Calculations on L21 InPt2Sc with PBEsol yield a bulk modulus B of 162 GPa.